Computed values

Task: estimate the DFT (PBEsol) result for rock-salt YN.
Answer: formation energy per atom -1.89 eV per atom
Measurements on it find a formation enthalpy of -71.5 kcal/mol, or -1.55 eV/atom (fcc, 298 K).

Task: estimate the DFT (PBEsol) result for Nb3AsP2 in Cm (42% unlike-species pairs, Cm ordering).
Answer: formation energy per atom -0.99 eV per atom

Q: What does revPBE give for ordered NaTa0.5Nb0.5O3 in C2 (remark: doubtful: it includes the strain energy of another functional's geometry)?
A: The formation energy per atom is -2.41 eV per atom.

Q: What does DFT (r2SCAN) give for sillimanite (Al2SiO5)?
A: The formation energy per atom is -3.26 eV per atom.
Experiment gives it a formation enthalpy of -2587.8 kJ/mol (sillimanite, 298 K, adjusted within uncertainties for consistency among polymorphs, calorimetry and phase equilibria).

Q: What does DFT (PBE) give for Pb3SeTe2 in P-3m1?
A: The formation energy per atom is -0.46 eV per atom.

Task: estimate the DFT (PBE) result for ScGa3O6 in Cm.
Answer: formation energy per atom -2.17 eV per atom

Q: What does DFT (LDA) give for Mn3AsC in Pm-3m (remark: not the ground state; doubtful: it includes the strain energy of another functional's geometry)?
A: The formation energy per atom is 0.03 eV per atom.

Task: estimate the DFT (r2SCAN) result for La2Lu2N3F3 in Pm.
Answer: formation energy per atom -2.77 eV per atom